crystal & case & theory & result \\
\hline
pair of neutral Mg and S atoms in vacuum & lowest state found, positive when the dipole vector (− to +) points toward S & scalar-relativistic r²SCAN & dipole moment at a separation of 0.9 Å -1.23 D; dipole moment at a separation of 1 Å -1.31 D; dipole moment at a separation of 1.1 Å -1.68 D; dipole moment at a separation of 1.2 Å -2.40 D; dipole moment at a separation of 1.3 Å -3.35 D; dipole moment at a separation of 1.4 Å -4.34 D \\
the reaction CH3C(CH2)N* + O* → CH3C(CH)N* + OH* on W(110) & - & harmonic transition-state theory on RPBE//rev-vdW-DF2 & log₁₀(k$_{1}$/s⁻¹), forward step, per site with θ = 1 for each adsorbed reactant, T = 200 °C 0.0; log₁₀(k$_{1}$/s⁻¹), forward step, per site with θ = 1 for each adsorbed reactant, T = 300 °C 2.3; log₁₀(k$_{1}$/s⁻¹), forward step, per site with θ = 1 for each adsorbed reactant, T = 400 °C 3.9; log10(k$_{rev}$/s⁻¹) at 300 °C, per site at unit coverages 8.6 \\